Computed values

[HSE] +2 charged peroxide defect (self-trapped holes) in amorphous indium gallium zinc oxide (In:Ga:Zn = 10:1:1), within a few Å of an O atom contributing to the VBM, initially fourfold coordinated by Ga (1.89 Å) and In (2.10, 2.25, 2.38 Å) (remark: a learned potential made the glass; not checked against measurements, and a related check on crystals missed; a single hole may be bound too weakly; one site in one model; includes a lasting rearrangement of the glass): effective electron correlation energy (U) = -0.80 eV
[HSE06 (relaxed in HSE06)] an interstitial O2 molecule in amorphous In-Ga-Zn oxide (In:Ga:Zn = 2:1:1), at a site beside a void where it rests at charge 0 as a triplet O2 molecule, with O bonded to no metal, and O bonded to Zn at 2.49 Å (remark: a learned potential made the glass; not checked against measurements, and a related check on crystals missed; one site in one model; includes a lasting rearrangement of the glass): effective electron correlation energy (U) = 0.03 eV
[HISS] interstitial O2 molecule in 4:2:3 amorphous In-Ga-Zn oxide (ratio In:Ga:Zn), at a site beside a void where it rests at charge 0 as a triplet O2 molecule, with O bonded to In at 2.51 Å, In at 2.64 Å, and O bonded to no metal (remark: a learned potential made the glass; not checked against measurements, and a related check on crystals missed; one site in one model): effective electron correlation energy (U) = 0.70 eV
[r²SCAN] O_i in amorphous InGaZnO4 with a low mass density of 5.24 g/cm³, site whose relaxed q = 0 state is a peroxy group, bonds in Å: first O to Zn 2.11 and In 2.21, second O to Ga 1.90 and In 2.25 (remark: a learned potential made the glass; not checked against measurements, and a related check on crystals missed; a single hole may be bound too weakly; one site in one model): effective electron correlation energy (U) = -0.13 eV
[r²SCAN] an interstitial O2 molecule in amorphous In-Ga-Zn oxide (In:Ga:Zn = 2:1:2), at a site beside a void where it rests at charge 0 as a triplet O2 molecule, with O bonded to no metal, and O bonded to Zn at 2.44 Å (remark: a learned potential made the glass; not checked against measurements, and a related check on crystals missed; one site in one model; includes a lasting rearrangement of the glass; in a larger cell the conduction band may take its electrons): effective electron correlation energy (U) = 0.47 eV
[HSE] interstitial H near the interface of HfO2 on In-terminated InP(001), 0.1 Å into the amorphous HfO2 from interface 2, the lower cation-terminated (001) face of InP against HfO2, bonded to 1 O at charge +1, bonded to 1 O at charge -1 (remark: one site in one model; includes a wider rearrangement of the stack; the H stays a proton, with its electrons on the stack's own atoms; this method missed its lab check): effective electron correlation energy, U_eff, of the defect in charge state 0 = -0.75 eV
[HISS] an interstitial O2 molecule in amorphous In-Ga-Zn oxide (In:Ga:Zn = 3:2:1), at a site beside a void where it rests at charge 0 as a triplet O2 molecule, with O bonded to no metal, and O bonded to In at 2.58 Å (remark: a learned potential made the glass; not checked against measurements, and a related check on crystals missed; one site in one model): effective electron correlation energy (U) = 0.30 eV
[HSE] a Si vacancy near the interface of SiO2 on Si(001) under 1.5% biaxial tension, 2.1 Å into the Si from interface 1, at a site bonded to 4 Si (remark: one site in one model; the defect moves or rebonds away from this site; includes a wider rearrangement of the stack; this method missed its lab check): effective electron correlation energy, U_eff, of the defect in charge state +1 = -0.14 eV
[r²SCAN] vacant O site near the boundary between a nitrided SiO2 film and the polar faces of the 4H polytype of SiC, interface 2: nitrided SiO2/4H-SiC(000-1), C face, depth into amorphous SiO2: 4.3 Å, site coordination: 2 Si (remark: one site in one model; not converged with the cell's size; the same calculation in HSE06 missed its lab check): effective electron correlation energy, U_eff, of the defect in charge state +1 = -1.41 eV
[HISS] interstitial hydrogen near the interface between HfO2 and Si(001), 0.3 Å into the Si from interface 1, the upper (001) face of Si against HfO2, bonded to 1 O at charge +1, bonded to 2 Hf at charge -1 (remark: one site in one model; a lower state of another sort isn't counted; its depth differs with its charge; the same calculation in HSE06 missed its lab check): effective electron correlation energy, U_eff, of the defect in charge state 0 = -3.60 eV
[HSE06 (relaxed in HSE06)] self-trapped holes (a peroxide at charge +2) in amorphous Ga-Zn oxide (Ga:Zn = 5:1), on atoms within a few Å of an O site at the top of the valence band, originally bonded to Ga at 1.75 Å, Ga at 1.79 Å (remark: a learned potential made the glass; not checked against measurements, and a related check on crystals missed; one site in one model): effective electron correlation energy (U) = -0.34 eV
[HISS] interstitial O in amorphous In-Ga-Zn oxide (In:Ga:Zn = 1:4:1), at a site where it rests at charge 0 as a peroxide ion, with O bonded to Zn at 1.96 Å, Ga at 2.08 Å, and O bonded to Ga at 1.88 Å, Zn at 2.08 Å (remark: a learned potential made the glass; not checked against measurements, and a related check on crystals missed; a single hole may be bound too weakly; one site in one model): effective electron correlation energy (U) = -0.93 eV
[HSE] Ga dangling bond (two As and one O neighbours) near the interface of Al2O3 on Ga-terminated GaAs(001), GaAs side of interface 2 with Al2O3 (lower GaAs(001) face, cation-terminated), distance 0.5 Å (remark: one site in one model; this method failed its lab check on Si and SiC): effective electron correlation energy, U_eff, of the defect in charge state 0 = 0.19 eV
[HSE] oxygen interstitial defect in a-Ga-Zn-O, Ga/Zn = 2/1, at a site where it rests at charge 0 as a peroxide ion, with O bonded to Ga at 1.89 Å, Zn at 2.10 Å, and O bonded to Ga at 1.95 Å, Zn at 2.16 Å, Zn at 2.22 Å (remark: a learned potential made the glass; not checked against measurements, and a related check on crystals missed; a single hole may be bound too weakly; one site in one model; includes a lasting rearrangement of the glass): effective electron correlation energy (U) = -0.98 eV
[TASK] interstitial H near the Si3N4/Al0.25Ga0.75N interfaces on both polar faces, interface 2: Si3N4 on the (000-1) N-terminated face of Al0.25Ga0.75N, site 5.8 Å into the Al0.25Ga0.75N, bonded to 1 N at q = +1, to 3 Al at q = -1 (remark: one site in one model; the H stays a proton, with its electrons on the stack's own atoms; its depth differs with its charge; the same calculation in HSE06 missed its lab check): effective electron correlation energy, U_eff, of the defect in charge state 0 = -3.10 eV
[r²SCAN] self-trapped holes (a peroxide at charge +2) in amorphous In-Ga-Zn oxide (In:Ga:Zn = 1:3:2), on atoms within a few Å of an O site at the top of the valence band, originally bonded to Ga at 1.91 Å, Zn at 1.94 Å, In at 2.02 Å (remark: a learned potential made the glass; not checked against measurements, and a related check on crystals missed; a single hole may be bound too weakly; one site in one model; the holes would rather be in the valence band): effective electron correlation energy (U) = 0.47 eV
[TASK] H interstitial near the m-ZrO2(001)/a-SiO2 interface, in m-ZrO2, 4.7 Å from interface 1, coordinated to 1 O for q = +1 and 3 Zr for q = -1 (remark: one site in one model; the H stays a proton, with its electrons on the stack's own atoms; the same calculation in HSE06 missed its lab check): effective electron correlation energy, U_eff, of the defect in charge state 0 = -2.26 eV
[DD-PBE0] substitutional nitrogen impurity (N_O) in amorphous In-Ga-Zn-O of composition In:Ga:Zn = 2:1:3, at the oxygen site bound to zinc at 1.98 and 2.02 Å and to indium at 2.07 and 2.23 Å prior to defect formation (remark: a learned potential made the glass; not checked against measurements, and a related check on crystals missed; a single hole may be bound too weakly; one site in one model): effective electron correlation energy (U) = -0.04 eV
[HSE] silicon dangling bond back-bonded to three oxygen atoms near the interface of SiO2 with Si0.5Ge0.5(001) coherently strained to Si, 3.2 Å from interface 2 on the amorphous SiO2 side (remark: one site in one model; this method missed its lab check): effective electron correlation energy, U_eff, of the defect in charge state 0 = 1.40 eV
[HISS] +2 charged peroxide defect (self-trapped holes) in amorphous indium gallium zinc oxide (In:Ga:Zn = 3:1:2), localized within a few Å of a VBM O site, initially with d(O–Zn) = 1.93, 1.95, 2.12 Å and d(O–In) = 2.22 Å (remark: a learned potential made the glass; not checked against measurements, and a related check on crystals missed; a single hole may be bound too weakly; one site in one model): effective electron correlation energy (U) = 0.15 eV
[HSE] an interstitial O2 molecule in amorphous In-Zn oxide (In:Zn = 2:1), at a site beside a void where it rests at charge 0 as a triplet O2 molecule, with O bonded to Zn at 2.33 Å, and O bonded to Zn at 2.35 Å (remark: a learned potential made the glass; not checked against measurements, and a related check on crystals missed; one site in one model; includes a lasting rearrangement of the glass): effective electron correlation energy (U) = 0.28 eV
[HSE] extra H atom at an interstitial site near the amorphous HfO2/amorphous SiO2 interface, 2.5 Å from interface 2 in a-SiO2, bonded to 1 O for q = +1 and to 1 Si for q = -1 (remark: one site in one model; includes a wider rearrangement of the stack; the H stays a proton, with its electrons on the stack's own atoms; not converged with the cell's size; this method missed its lab check): effective electron correlation energy, U_eff, of the defect in charge state 0 = -2.54 eV
[HISS] interstitial hydrogen near the interface between amorphous SiO2 and amorphous InGaZnO4 in model 2, distance to interface 1 = 1.5 Å, in a-SiO2, CN(O) = 1 at q = +1, CN(O) = 1 at q = -1 (remark: one site in one model; includes a wider rearrangement of the stack; the H stays a proton, with its electrons on the stack's own atoms; its depth differs with its charge; the same calculation in HSE06 missed its lab check): effective electron correlation energy, U_eff, of the defect in charge state 0 = -1.61 eV
[HISS] an O vacancy near the interface of orthorhombic Hf0.5Zr0.5O2(100) on amorphous SiO2, 3.0 Å into the amorphous SiO2 from interface 1, at a site bonded to 2 Si (remark: one site in one model; the same calculation in HSE06 missed its lab check): effective electron correlation energy, U_eff, of the defect in charge state +1 = -1.00 eV
[r²SCAN] oxygen interstitial defect in a-In-Zn-O, In/Zn = 5/1, where, in charge state 0, a peroxide bond joins an O with 2.13 and 2.21 Å bonds to In and an O with 2.14, 2.33 and 2.63 Å bonds to In (remark: a learned potential made the glass; not checked against measurements, and a related check on crystals missed; a single hole may be bound too weakly; one site in one model): effective electron correlation energy (U) = -0.67 eV
[r²SCAN] one N atom replacing one O atom in a-In2O3, site: O, original coordination: 4 In (2.12, 2.15, 2.17, 2.47 Å) (remark: a learned potential made the glass; not checked against measurements, and a related check on crystals missed; a single hole may be bound too weakly; one site in one model; includes a lasting rearrangement of the glass): effective electron correlation energy (U) = -0.35 eV
[DD-PBE0] self-trapped holes (a peroxide at charge +2) in amorphous In-Ga oxide (In:Ga = 1:2), on atoms within a few Å of an O site at the top of the valence band, originally bonded to Ga at 1.84 Å, Ga at 1.88 Å, Ga at 1.96 Å (remark: a learned potential made the glass; not checked against measurements, and a related check on crystals missed; a single hole may be bound too weakly; one site in one model): effective electron correlation energy (U) = -0.89 eV
[r²SCAN] substitutional nitrogen impurity (N_O) in amorphous In-Ga-Zn-O of composition In:Ga:Zn = 3:1:1, site: O, original coordination: 4 In (2.10, 2.18, 2.23, 2.40 Å) (remark: a learned potential made the glass; not checked against measurements, and a related check on crystals missed; a single hole may be bound too weakly; one site in one model): effective electron correlation energy (U) = 0.46 eV
[r²SCAN] O-site N in amorphous Ga-Zn mixed oxide ([Ga]:[Zn] = 1:1), at the oxygen site whose three bonds to gallium measured 1.88, 1.88 and 1.97 Å before defect formation (remark: a learned potential made the glass; not checked against measurements, and a related check on crystals missed; a single hole may be bound too weakly; one site in one model): effective electron correlation energy (U) = 0.62 eV
[TASK] N vacancy close to the Al0.25Ga0.75N(0001)/Al2O3 interface, 1.5 Å inside Al0.25Ga0.75N from interface 1, where its Ga face (0001) meets Al2O3, site with bonds to 1 Al and 3 Ga (remark: one site in one model; the defect moves or rebonds away from this site; the same calculation in HSE06 missed its lab check): effective electron correlation energy, U_eff, of the defect in charge state 0 = -0.87 eV
[HISS] O vacancy near the interface of SiO2 deposited on the polar faces of GaN, 0.7 Å deep in a-SiO2 on Ga-face GaN (0001), interface 1, 2 Ga + 1 Si neighbours (remark: one site in one model; the same calculation in HSE06 missed its lab check): effective electron correlation energy, U_eff, of the defect in charge state +1 = -0.55 eV, effective electron correlation energy, U_eff, of the defect in charge state 0 = 1.91 eV
[r²SCAN] O_i in amorphous Ga2O3, site optimized at q = 0 to a peroxide unit, with Ga neighbors 1.86 and 2.16 Å from one O and 1.90 and 2.16 Å from the other (remark: a learned potential made the glass; not checked against measurements, and a related check on crystals missed; a single hole may be bound too weakly; one site in one model): effective electron correlation energy (U) = -0.93 eV